cubic VCsCl6 (F-43m, No. 216), substitutional germanium on the vanadium site, 1/4 substitution / optPBE-vdW / ΔE_sub: 2.95 eV
hexagonal InGdO3, substitutional fluorine on the oxygen site (site 4 of 4), 1/18 substitution / PBEsol / ΔE_sub: -0.38 eV
tetragonal In2Cu2Ni2TiHf (P-4m2, No. 115), substitutional thallium on the indium site (site 1 of 2), 1/8 substitution / SevenNet-l3i5 (machine-learned potential) / ΔE_sub: 0.79 eV
hexagonal Al3Ga2Sr2Ba (P6_3/mmc, No. 194), substitutional thallium on the gallium site, 1/8 substitution / optB88-vdW (remark: doubtful: it includes the strain energy of another functional's geometry) / ΔE_sub: 0.38 eV
trigonal Nb3ZrCN3 (P3m1, No. 156), substitutional oxygen on the nitrogen site (site 1 of 3), 1/12 substitution / MACE-MPA-0 (machine-learned potential) / ΔE_sub: -0.82 eV
orthorhombic Mg4STe3 (Pmn2_1, No. 31), substitutional selenium on the sulfur site, 1/4 substitution / PBEsol / ΔE_sub: 0.37 eV
tetragonal AlGa3Cu4Sc2 (P-4m2, No. 115), substitutional manganese on the copper site (site 1 of 3), 1/16 substitution / r2SCAN / ΔE_sub: 0.14 eV
triclinic ZrHf2Sc8 (P-1, No. 2), substitutional tantalum on the scandium site (next to 2 Hf, 9 Sc and 1 Zr), 1/24 substitution / PBEsol / ΔE_sub: 0.52 eV
rhombohedral Pb2TlLiO6 (R3, No. 146), substitutional indium on the lead site (site 2 of 2), 1/8 substitution / PET-OMat-S (machine-learned potential) / ΔE_sub: -0.48 eV
tetragonal CuCoTi2 (P4mm, No. 99), substitutional scandium on the titanium site (next to 2 Co, 4 Cu and 8 Ti), 1/16 substitution / PBEsol / ΔE_sub: 0.43 eV
rhombohedral LaFBrI (R3m, No. 160), substitutional sulfur on the iodine site, 1/7 substitution / r²SCAN+D4 / ΔE_sub: 2.24 eV
TiNiC (P-62m), Si substituting for C (next to 3 Ni and 6 Ti), 1 in 9 / r²SCAN+rVV10 (remark: doubtful: it includes the strain energy of another functional's geometry) / ΔE_sub: 0.45 eV
eulytite-type Bi4Ge3O12, substitutional silver on the germanium site, 1/6 substitution / r²SCAN+D3(BJ)-ATM / ΔE_sub: 7.89 eV
ZrRu3C (Pm-3m), Ta substituting for Zr, 1 in 8 / LDA (remark: doubtful: it includes the strain energy of another functional's geometry) / ΔE_sub: 0.91 eV
orthorhombic Ga3Zn4Sr2Ge (C222, No. 21), substitutional aluminum on the gallium site (4-fold site), 1/9 substitution / PBEsol / ΔE_sub: 0.19 eV
Rb2SrSn2Se4 (C2/m), P substituting for Se (7-fold site), 1 in 12 / r²SCAN+rVV10 (remark: doubtful: it includes the strain energy of another functional's geometry) / ΔE_sub: 2.27 eV
Al3PAsSb (P3m1), Si substituting for As (site 1 of 2), 1 in 8 / HSE06 / ΔE_sub: 2.09 eV
Ti3Co2Cu3 (P-62m), Ag substituting for Cu, 1 in 9 / r2SCAN / ΔE_sub: 0.26 eV
trigonal NbZr2Hf2S10 (P3m1, No. 156), substitutional iodine on the sulfur site (site 4 of 10), 1/30 substitution / r2SCAN (remark: doubtful: it includes the strain energy of another functional's geometry) / ΔE_sub: 0.81 eV
tetragonal Cr2MgO4 (I4_1/amd, No. 141), substitutional cadmium on the chromium site, 1/8 substitution / revTPSS (remark: doubtful: it includes the strain energy of another functional's geometry) / ΔE_sub: 3.59 eV
monoclinic ZrO2, substitutional bismuth on the zirconium site, 1/16 substitution / HSE06 / ΔE_sub: 9.15 eV
Ruddlesden-Popper Ba2SnO4 (I4/mmm), Ru substituting for Sn, 1 in 5 / HSE06 / ΔE_sub: 1.92 eV
tetragonal BiIn2Ti5 (I4/mmm, No. 139), substitutional thallium on the indium site, 1/8 substitution / r²SCAN+SOC (remark: doubtful: it includes the strain energy of another functional's geometry) / ΔE_sub: 0.55 eV
2H-AlCuO2 (P6_3/mmc, No. 194), substitutional indium on the aluminum site, 1/18 substitution / HSE06 / ΔE_sub: 5.05 eV
Ta2RhC (R-3m), Nb substituting for Ta, 1 in 14 / r2SCAN / ΔE_sub: 0.14 eV
tetragonal AlIr2Ti (I4/mmm, No. 139), substitutional silver on the iridium site, 1/16 substitution / HSE06 / ΔE_sub: 3.02 eV
cubic PdSe2, substitutional bismuth on the palladium site, 1/8 substitution / r2SCAN / ΔE_sub: 0.92 eV
BaUO4 (Pbcm), Pb substituting for Ba, 1 in 4 / HSE06 / ΔE_sub: 4.65 eV
trigonal Ga5InN3As3 (P3m1, No. 156), substitutional silicon on the nitrogen site (site 1 of 3), 1/12 substitution / r2SCAN / ΔE_sub: 1.21 eV
trigonal HfB2 (P-3m1, No. 164), substitutional magnesium on the hafnium site, 1/18 substitution / HSE06 / ΔE_sub: 2.97 eV
trigonal PtSr3 (P312, No. 149), substitutional yttrium on the strontium site, 1/18 substitution / HSE06 / ΔE_sub: 0.21 eV
hexagonal MoN (P6_3/mmc, No. 194), substitutional lanthanum on the molybdenum site (site 1 of 2), 1/16 substitution / LDA (remark: doubtful: it includes the strain energy of another functional's geometry) / ΔE_sub: 1.42 eV